Calculated properties

Q: What does RPBE//r2SCAN+rVV10 give for the reaction O-H* + SiCl4 + NH3 → O-SiCl3* + NH3·HCl (first ligand exchange) on hydroxylated α-cristobalite SiO₂(101) (single silanols, 4.9 OH/nm²) (calculated in a cell of 1.63 square nanometers) (remark: r2SCAN+rVV10 missed its lab check on barriers)?
A: The E_act (adsorbed reactants → TS) is 0.58 eV, the saddle-point energy relative to the reactant asymptote is 0.43 eV and the ΔE‡_rev (adsorbed products → TS) is 1.06 eV.

Q: What does HSE06-D3(BJ)//r2SCAN+rVV10 with a CCSD(T) cluster correction give for the reaction Cl* + H* → HCl(g) (recombinative desorption) at the two atoms of the upper terrace's last dimer (Ge-Cl and Ge-H) on otherwise H-covered Si(001)-2×1 with rebonded SB steps (4.73 nm² cell) (remark: r2SCAN+rVV10 missed its lab check on barriers; no saddle was found)?
A: The energy barrier is 2.08 eV.

Q: What does HSE06-D3(BJ)//r2SCAN+rVV10 give for the reaction O-H* + InMe3 → O-InMe2* + CH4 (first ligand exchange) on Ge(100)-(2×1) with one OH and one H per dimer, all OH on the same side of the dimer row (cell cross-section 1.28 nm² parallel to the surface) (remark: r2SCAN+rVV10 missed its lab check on barriers)?
A: The barrier height referenced to the adsorbed state is 0.86 eV, the ΔETS with reactants at infinite separation as reference is -0.21 eV, the ΔE‡_rev (adsorbed products) is 1.67 eV and the overall kinetic barrier for reaction and desorption (largest cumulative climb between any state and a later one) is 0.86 eV.

Q: What does RPBE//r2SCAN+rVV10 give for the reaction N-Zr(C5H5)(NMe2)2* + NH3 + NH3 → N-Zr(C5H5)(NH2)(NMe2)* + HNMe2 + NH3 (co-reactant's ligand exchange; following N-H* + ZrCp(NMe2)3 → N-Zr(C5H5)(NMe2)2* + HNMe2; the grafted Zr is bonded to one NH of the surface) on β-Si₃N₄(0001) (NH₂: 6.0/nm², NH: 6.0/nm²) (calculated in a cell of 1.50 square nanometers) (remark: r2SCAN+rVV10 missed its lab check on barriers)?
A: The E_act (adsorbed reactants → TS) is 0.79 eV, the saddle-point energy relative to the reactant asymptote is 1.09 eV, the ΔE‡_rev (adsorbed products → TS) is 0.58 eV and the overall kinetic barrier (largest E_later − E_earlier over all pairs of states, counting desorption) is 1.09 eV.

Task: estimate the HSE06-D3(BJ)//r2SCAN+rVV10 result for the reaction H2S → SH* + H* (dissociative adsorption) on bare m-HfO₂(1̄11) (calculated in a cell of 1.31 square nanometers) (remark: r2SCAN+rVV10 missed its lab check on barriers).
Answer: E_act (adsorbed reactants → TS) 0.02 eV, saddle-point energy relative to the reactant asymptote -0.93 eV and reverse barrier height 0.52 eV

Task: estimate the r2SCAN+rVV10 result for the etch step (*Si)2SiF2 + Br2(g) → (*Si)SiBrF2 + *SiBr (Br2 breaking the Si-Si back bond; once the site has reacted with 1 F2) on fluorine-terminated silicon (111) with one Si-F bond per top-layer atom (computational cell spanning 1.15 nm² in the surface plane) (remark: this method missed its lab check on barriers; a lower path may exist; an adsorbed atom starts beneath the surface).
Answer: E_act (adsorbed reactants → TS) 0.64 eV, saddle-point energy relative to the separated-reactant asymptote 0.42 eV and overall reaction barrier, taken as the greatest climb from any state to one after it 0.64 eV

Q: What does r2SCAN+rVV10 give for the ligand transfer F* + SiHCl3 → Cl* + SiHFCl2, which hands Cl to a top Zn atom (originally bonded to 4 F and 1 O) on fluorinated wurtzite ZnO(10-10), with 11.9 F per nm² (1.34 nm² cell) (remark: this method missed its lab check on barriers; a higher saddle may lie on the way; the saddle covers only a later part of the step; the surface is metastable, as it has a lower form)?
A: The E(TS) − E(adsorbed state) is 0.35 eV and the saddle-point energy relative to the separated reactants is -0.20 eV.

Task: estimate the ωB97M-V//r2SCAN+rVV10 result for the reaction Cr(CO)6 → Cr(CO)5* + CO (neutral ligand's displacement) on hydroxylated α-Al₂O₃ substrate, (0001) face, bridging OH site density 15.3 nm⁻² (cell cross-section 1.37 nm² parallel to the surface) (remark: not checked against measurements; the saddle may be that of another motion).
Answer: barrier height referenced to the adsorbed state 1.44 eV, ΔETS with reactants at infinite separation as reference 0.97 eV, ΔE‡_rev (adsorbed products) 0.79 eV and overall kinetic barrier for reaction and desorption (largest cumulative climb between any state and a later one) 1.44 eV